VCrMnIr (F-43m) was studied in DFT-r2SCAN, where its magnitude of the V spin magnetic moment with spin-orbit coupling equals 1.31 Bohr magnetons, its magnitude of the Cr spin magnetic moment with spin-orbit coupling equals 2.32 Bohr magnetons, its magnitude of the Mn spin magnetic moment with spin-orbit coupling equals 3.67 Bohr magnetons, its magnitude of the Ir spin magnetic moment with spin-orbit coupling equals 0.18 Bohr magnetons and its total spin magnetic moment with spin-orbit coupling equals 2.91 μB per formula unit.

WCoRh2 (Amm2) was studied in DFT-r2SCAN, where its magnitude of the Co spin magnetic moment with spin-orbit coupling equals 1.63 Bohr magnetons.

Ta2NbSe2S4 (P3m1) was studied in r²SCAN+rVV10, where its magnitude of the Ta spin magnetic moment with spin-orbit coupling equals 0.28 Bohr magnetons, its magnitude of the Nb spin magnetic moment with spin-orbit coupling equals 0.52 Bohr magnetons and its total spin magnetic moment with spin-orbit coupling equals 2.16 μB per formula unit.

Within r²SCAN+rVV10, TaNbS4 (P-6m2) is found to have a magnitude of the Ta spin magnetic moment with spin-orbit coupling of 0.29 Bohr magnetons, a magnitude of the Nb spin magnetic moment with spin-orbit coupling of 0.44 Bohr magnetons and a total spin magnetic moment with spin-orbit coupling of 1.46 μB per formula unit.

Within r²SCAN+U+rVV10, Tl3Mg2MnCl9 (P-3m1) is found to have a magnitude of the Mn spin magnetic moment with spin-orbit coupling of 4.46 Bohr magnetons.

Within DFT-r2SCAN, CaCePt2As2 (P-3m1) is found to have a magnitude of the Ce spin magnetic moment with spin-orbit coupling of 0.81 Bohr magnetons and a total spin magnetic moment with spin-orbit coupling of 0.75 μB per formula unit.

Y2CoPt4Ge3 (P-4m2) was studied in DFT-r2SCAN, where its magnitude of the Co spin magnetic moment with spin-orbit coupling equals 2.04 Bohr magnetons and its total spin magnetic moment with spin-orbit coupling equals 2.17 μB per formula unit.

W7Mn (R-3m) was studied in DFT-r2SCAN, where its magnitude of the Mn spin magnetic moment with spin-orbit coupling equals 3.05 Bohr magnetons.

Within DFT-r2SCAN, Na3U2HfN6 (C2/m) is found to have a magnitude of the U spin magnetic moment with spin-orbit coupling of 0.38 Bohr magnetons.

Within r²SCAN+U, Fr3NpF6 (C2/m) is found to have a magnitude of the Np spin magnetic moment with spin-orbit coupling of 3.32 Bohr magnetons and a total spin magnetic moment with spin-orbit coupling of 3.88 μB per formula unit.

Rb2NaNpBr6 (P21/c) was studied in r²SCAN+U, where its magnitude of the Np spin magnetic moment with spin-orbit coupling equals 3.65 Bohr magnetons and its total spin magnetic moment with spin-orbit coupling equals 3.88 μB per formula unit.

Within DFT-r2SCAN, U2Os2Zn (Immm) is found to have a magnitude of the U spin magnetic moment with spin-orbit coupling of 1.00 Bohr magnetons, a magnitude of the Os spin magnetic moment with spin-orbit coupling of 0.21 Bohr magnetons and a total spin magnetic moment with spin-orbit coupling of 2.05 μB per formula unit.

Within DFT-r2SCAN, Co2MnSn (P4/mmm) is found to have a magnitude of the Co spin magnetic moment with spin-orbit coupling of 1.03 Bohr magnetons, a magnitude of the Mn spin magnetic moment with spin-orbit coupling of 3.43 Bohr magnetons and a total spin magnetic moment with spin-orbit coupling of 5.13 μB per formula unit.

Within r²SCAN+rVV10, Cs2CmBr6 (P-3m1) is found to have a Cm spin moment magnitude (with SOC) of 6.34 Bohr magnetons and a total spin magnetic moment with spin-orbit coupling of 5.93 μB per formula unit.

K2PbVCl8 (P2/m) was studied in r²SCAN+U+rVV10, where its magnitude of the V spin magnetic moment with spin-orbit coupling equals 0.98 Bohr magnetons.

UCuPO (P4/nmm) was studied in DFT-r2SCAN, where its magnitude of the U spin magnetic moment with spin-orbit coupling equals 1.61 Bohr magnetons.